melt-quenched amorphous InGaZnO$_4$ (quench rate 3 K/ps), O atom (neighbours Ga at 1.87 Å (which has 4 O), Zn at 1.98 Å (4 O), In at 2.14 Å (5 O), Ga at 2.20 Å (5 O); 2.88 Å from the defect) at an O vacancy holding one H (charge 0; as H on metal; the missing O was bonded to 3 In; nearest metals In at 2.1 Å, In at 2.1 Å, In at 2.2 Å, Zn at 2.9 Å and Ga at 3.5 Å)
functional: LAK on r2SCAN geometries
remark: not checked against measurements; a learned potential made the glass; it may ionize in a larger cell; this form is never the stable one in HSE06
Fermi contact coupling A$_{iso}$ of ¹⁷O: -40.2 MHz
smallest-magnitude principal value of the ¹⁷O hyperfine tensor: -34.4 MHz
¹⁷O HFC tensor principal value of intermediate magnitude: -34.6 MHz
principal value of A(¹⁷O) with the largest magnitude: -51.7 MHz

Ge–Ge oxidation in Ge(GeH$_3$)$_2$F–GeH$_3$ (Ge cluster model) by HO$_2$⁻(aq), 3 further explicit waters, etchant at 1 mol/L, multistep oxidation
functional: ωB97M-V/C-PCM//B3LYP-D4
remark: this method missed its lab check; ωB97M-V's barriers for Ge and SiGe are far above those from measured etch rates
overall free-energy barrier ΔG‡ (25 °C, largest climb from the reactants or any earlier minimum): 84.5 kJ mol⁻¹
per-bond log10 TST rate (rate in s⁻¹) for 1 M etchant at T = 25 °C: -2.0

α-GaN, N-on-Ga antisite defect (N$_\text{Ga}$), net spin 1 μB at charge +1 and 0 μB at charge 0
functional: DFT-HSE06
remark: from an extrapolated curve; such barriers missed their lab check, and real ones can be far lower
E$_b$,p (classical, CC diagram, q = 0 before capture): 0.70 eV

RuAl (Pm-3m, no. 221), (6 -1 1) face, unreconstructed, vicinal to Al-ended (100), lowest-energy edge termination in PBEsol at midway chemical potentials, whose least coordinated atom is Al with 6 neighbours, stoichiometric
functional: LDA on rescaled PBEsol geometries
remark: not checked against measurements
surface formation energy (chemical potentials midway between the pure elements' limits): 1.7 J/m2

intergranular diffusion of Ni along the Σ5 (310)[001] symmetrical tilt boundary in fcc Al
functional: RPBE
remark: the same calculation in r2SCAN missed its lab check
energy of substitutional Ni relative to the lowest-energy Ni configuration there: 0.37 eV
E(Ni_Al + V_Al pair) − E(most stable Ni state there): 0.63 eV
energy penalty for Ni as an interstitial or interstitialcy relative to its most stable state there: 0.00 eV

(110) face of bare tantalum, ordered monolayer of the thiol C12H26S (R-SH → RS* + ½ H2, R = dodecyl), 3.72 molecules per nm², 2 per cell
functional: optB88-vdW on rev-vdW-DF2 geometries
remark: this kind of calculation missed its lab check; such changes were mostly too negative; noisy by about 0.05 eV
work-function modification Δϕ due to the coating: -2.08 eV

α-Al$_2$O$_3$ (R-3c, no. 167), Fe replacing Al (Fe$_\text{Al}$), charge +1, spin 1, about C1 symmetry, nucleus: O with 3 Al at 1.88 to 2.01 Å and 1 Fe at 1.92 Å, 1.92 Å from the atom with the most spin
functional: DFT-HSE06
smallest-magnitude principal value of the ¹⁷O hyperfine tensor: -1.33 MHz
oxygen-17 hyperfine interaction tensor eigenvalue with the middle absolute value: -6.23 MHz
principal component of A(¹⁷O) with the largest absolute value: 7.11 MHz
core-polarization contribution to the ¹⁷O isotropic hyperfine coupling constant: -2.23 MHz

single-layer InSe covered by an antiparallel CdBr$_2$ monolayer in the AbbA BaC arrangement, sites lettered from the bottom, anions in capitals, strained to a common lattice
functional: HSE06 on r2SCAN+rVV10 geometries
remark: not checked against measurements
vacuum-aligned VBM (upper-side vacuum as zero, at 0.26 of the Γ-to-K path): -6.420 eV
layer-projected weight of the valence band maximum (VBM) on layer 1 from the bottom: 96 %
layer-projected weight of the valence band maximum (VBM) on layer 2 from the bottom: 4 %
E$_{CBM}$(Γ) − E$_{vac}$ (top side): -4.045 eV
fraction of the CBM state localized on layer 1 from the bottom: 82 %
fraction of the CBM state localized on layer 2 from the bottom: 18 %

TiC (Fm-3m, no. 225), chlorine atoms randomly occupying carbon lattice sites, 5.8 per 100 lattice sites, or 12% of the C sites
functional: DFT-PBEsol
minimum Cl–Cl nearest-neighbor distance: 2.85 Å
shortest Cl–C distance: 2.95 Å
shortest Cl–Ti distance: 2.21 Å
minimum C–C nearest-neighbor distance: 2.99 Å
shortest C–Ti distance: 1.91 Å
minimum Ti–Ti nearest-neighbor distance: 2.69 Å

gaseous ZrCl2(OMe)⁺, singlet, cation of: dichloro(methoxo)zirconium
functional: ωB97X-D3(BJ)
center–ligand internuclear distance R(Zr–Cl): 2.276 Å
Zr-O internuclear distance: 1.825 Å
angle between two Zr–Cl bonds: 112 °
minimum Cl-Zr-O angle: 109 °
largest Cl–Zr–O bond angle: 110 °

amorphous InGaZnO_x (In/Ga/Zn molar ratio 2/1/3), O atom (bonded to 2 In and 2 Zn; 2.90 Å from the defect) at interstitial H (charge +1; as a hydroxyl; nearest metals Zn at 2.3 Å, In at 2.3 Å, Zn at 2.4 Å, Ga at 2.7 Å and Zn at 3.0 Å)
functional: DFT-r2SCAN
remark: such values missed their lab check; a learned potential made the glass
¹⁷O quadrupolar coupling constant C_Q: 1.81 MHz
EFG asymmetry parameter η: 0.74

freestanding (011)-oriented ZrO$_2$ thin film 8 cation layers thick, cut from the ferroelectric orthorhombic Pca2_1 phase, polar axis c, at -3% biaxial strain, with 1 × (OH⁻ added on the positive face and H⁺ added on the negative face) per 36 Å² cell
functional: r2SCAN+rVV10
remark: not checked against measurements; it may have no barrier to the lower form; sensitive to the arrangement of H; only metastable; the k-mesh can miss a band edge
ionisation energy of the positively polarised face: 6.74 eV
ionisation energy at the polarisation's negative face: 5.71 eV
E$_{vac}$ − E$_{CBM}$ at the positive polar face: 3.16 eV
electron affinity of the negative polar surface: 2.13 eV
computed bandgap energy (counting any surface states): 3.6 eV